| Formula | Functional | Remark | log₁₀ of the rate coefficient in cm³ molecule⁻¹ s⁻¹ at 100 °C in the high-pressure limit | log₁₀ of the rate coefficient in cm³ molecule⁻¹ s⁻¹ at 200 °C in the high-pressure limit | log₁₀ of the rate coefficient in cm³ molecule⁻¹ s⁻¹ at 300 °C in the high-pressure limit | log₁₀ of the rate coefficient in cm³ molecule⁻¹ s⁻¹ at 400 °C in the high-pressure limit |
|---|---|---|---|---|---|---|
| protolytic elimination of HCl from GeCl₃F + HF to form GeCl₂F₂ in the gas phase | transition-state theory with Eckart tunneling on r2SCAN-D4//ωB97X-D3(BJ) | the same calculation in ωB97M-V missed its lab check on rates | -24.7 | -22.3 | -20.7 | -19.6 |
| protolytic elimination of H₂ from SiH₂I₂ + CH₃CH₂OH to form SiHI₂OCH₂CH₃ in the gas phase | transition-state theory with Eckart tunneling on PW6B95-D3(BJ)//ωB97X-D3(BJ) | the same calculation in ωB97M-V missed its lab check on rates | -29.6 | -26.7 | -24.7 | -23.2 |
| protolytic elimination of CH₄ from Ga(CH₃)₃ + CH₃CH₂OH to form Ga(CH₃CH₂O)(CH₃)₂ in the gas phase | transition-state theory with Eckart tunneling on ωB97M-V//ωB97X-D3(BJ) | this method missed its lab check on rates | -19.0 | -18.1 | -17.5 | -17.0 |
| the gas-phase protolysis InCl3 + CH3C(O)OH → In(CH3C(O)O)Cl2 + HCl | transition-state theory with Eckart tunneling on PW6B95-D3(BJ)//ωB97X-D3(BJ) | the same calculation in ωB97M-V missed its lab check on rates; overstated, as the saddle lies below the reactants | -14.1 | -14.2 | -14.2 | -14.2 |